r2SCAN+SOC predicts that a V_Pt× center in Y₂PtSi (Amm2, No. 38) (24-atom cell, from the pure elements) has a formation energy E_f of 2.78 eV.

DFT-r2SCAN predicts that a neutral Zn vacancy in HfWZn4 (F-43m) (24-atom cell, from the pure elements) has a formation energy E_f of 2.04 eV.

DFT-HSE06 gives an Al_P× center (next to 4 Ga) in Ga₃AlP₃Sb (Amm2, No. 38) (32-atom cell, from the pure elements) (remark: doubtful: it includes the strain energy of another functional's geometry) a formation energy E_f of 2.72 eV.

SCAN+rVV10 predicts that a Si_Mn× center in LaYMn₄Si₄ (P4/mmm, No. 123) (30-atom cell, from the pure elements) (remark: doubtful: it includes the strain energy of another functional's geometry) has a formation energy E_f of 0.62 eV.

DFT-PBEsol predicts that a V_H× center in LiCa₂TcH₆ (Fm3̄m, No. 225) (40-atom cell, from the pure elements) has a formation energy E_f of 1.83 eV.

MS0 gives an Al_B× center (site 4 of 4) in AlB₄P₃As₂ (R3m, No. 160) (70-atom cell, from the pure elements) (remark: doubtful: it includes the strain energy of another functional's geometry) a formation energy E_f of -0.26 eV.

DFT-r2SCAN gives a V_Cu× center (site 1 of 3) in Ag₄Cu₃ (R3m, No. 160) (28-atom cell, Ag-rich) (remark: doubtful: the reference from which the result counts may be unsound) a formation energy E_f of 0.93 eV.

r2SCAN+SOC predicts that a V_Zr× center (next to 2 Ge and 4 Si) in Zr₃GeSi (C2/m, No. 12) (30-atom cell, from the pure elements) (remark: doubtful: it includes the strain energy of another functional's geometry) has a formation energy E_f of 4.06 eV.

r2SCAN+SOC predicts that a V_Mg× center (site 1 of 2) in Mg₂IrCuO₆ (R3, No. 146) (40-atom cell, from the pure elements) (remark: doubtful: it includes the strain energy of another functional's geometry) has a formation energy E_f of 7.15 eV.

DFT-PBEsol gives a neutral Pt-on-Co antisite (next to 2 Co, 8 Cu and 2 Pt) in Co2PtCu5 (Cmmm) (32-atom cell, from the pure elements) a formation energy E_f of -0.56 eV.

DFT-HSE06 predicts that a V_O× center (site 1 of 3) in NaBiHf₂O₆ (Imm2, No. 44) (30-atom cell, from the pure elements) (remark: doubtful: it includes the strain energy of another functional's geometry) has a formation energy E_f of 6.11 eV.

PET-OMAD-S (machine-learned potential) gives a Pd_Mg× center in MgZrPd₂ (P4/mmm, No. 123) (32-atom cell, from the pure elements) a formation energy E_f of 0.40 eV.

DFT-r2SCAN gives a Kᵢ× center in KAgRuCl₆ (P312, No. 149) (27-atom cell, from the pure elements) a formation energy E_f of -3.59 eV.

DFT-HSE06 gives a neutral Ga vacancy in TiNbGaC (P63mc) (32-atom cell, from the pure elements) (remark: doubtful: it includes the strain energy of another functional's geometry) a formation energy E_f of 3.17 eV.

SOGGA gives a V_Ba× center in BaYF₅ (P4/mmm, No. 123) (28-atom cell, from the pure elements) (remark: doubtful: it includes the strain energy of another functional's geometry) a formation energy E_f of 13.32 eV.

r2SCAN+rVV10 gives a neutral Ge vacancy in Mn6Ge2P (P-62m) (27-atom cell, from the pure elements) (remark: doubtful: it includes the strain energy of another functional's geometry) a formation energy E_f of 2.46 eV.

DFT-r2SCAN predicts that a V_In× center (site 2 of 5) in ordered In₀.₆₂₅Al₀.₃₇₅As (Cm, No. 8) (32-atom cell, from the pure elements) (remark: doubtful) has a formation energy E_f of 3.71 eV.

PET-OMAD-S (machine-learned potential) predicts that a neutral Zr vacancy (site 3 of 5) in Zr12InAl3 (P4/mmm) (32-atom cell, from the pure elements) has a formation energy E_f of 2.11 eV.

vdW-DF2 predicts that a V_Mo× center in MoCr₂ (Fd3̄m, No. 227) (24-atom cell, Mo-rich) (remark: doubtful: it includes the strain energy of another functional's geometry) has a formation energy E_f of 2.09 eV.

DFT-r2SCAN gives an Al_In× center in InAlB₂N₄ (Pm, No. 6) (32-atom cell, from the pure elements) a formation energy E_f of -4.04 eV.

DFT-PBEsol gives a neutral V vacancy (site 1 of 2) in TaNb5V2C4 (Pm) (24-atom cell, from the pure elements) a formation energy E_f of 4.57 eV.

BLYP predicts that a V_P× center (next to 3 Al and 1 Ga) in GaAl₂P₂As (Cm, No. 8) (36-atom cell, from the pure elements) (remark: doubtful: it includes the strain energy of another functional's geometry) has a formation energy E_f of 3.69 eV.

DFT-HSE06 predicts that a V_O× center (next to 1 Ga and 1 Si) in CuGaSiO₄ (I2₁2₁2₁, No. 24) (28-atom cell, from the pure elements) (remark: doubtful: it includes the strain energy of another functional's geometry) has a formation energy E_f of 4.20 eV.

PET-MAD-S 1.6 (machine-learned potential) predicts that a V_P× center (site 2 of 3) in Al₆N₂P₃As (Cm, No. 8) (36-atom cell, from the pure elements) has a formation energy E_f of 3.39 eV.

DFT-PBEsol predicts that a V_Mg× center in Mg₆GaO₈ (Fm3̄m, No. 225) (30-atom cell, from the pure elements) has a formation energy E_f of 8.91 eV.

DFT-PBEsol predicts that a V_Bi× center (10-fold site) in YRh₂Bi₂ (Pmmn, No. 59) (30-atom cell, from the pure elements) has a formation energy E_f of 1.44 eV.

PET-OMat-S (machine-learned potential) predicts that a V_Au× center (site 3 of 3) in Sr₂Au₄ZnGe₃ (P4̄m2, No. 115) (30-atom cell, from the pure elements) has a formation energy E_f of 1.34 eV.

DFT-r2SCAN gives a V_In× center (site 2 of 3) in ScIn₃S₆ (P2₁/m, No. 11) (40-atom cell, from the pure elements) (remark: doubtful) a formation energy E_f of 3.40 eV.

r2SCAN+rVV10 predicts that a Ni_B× center in HfNi₂B₂ (I4/mmm, No. 139) (25-atom cell, from the pure elements) has a formation energy E_f of 1.98 eV.

DFT-PBEsol gives a Si_Rh× center (next to 6 Rh, 2 Si and 4 Ti) in Ti₂Rh₅Si (Pbam, No. 55) (32-atom cell, from the pure elements) a formation energy E_f of 0.72 eV.

DFT-r2SCAN gives a Sn_Zn× center in Rh₂ZnSn₄ (R3̄m, No. 166) (28-atom cell, from the pure elements) a formation energy E_f of 0.26 eV.

OFR2 predicts that a V_Ag× center in Mg₆Ag₂Ga (P3̄m1, No. 164) (36-atom cell, from the pure elements) (remark: doubtful: it includes the strain energy of another functional's geometry) has a formation energy E_f of 0.86 eV.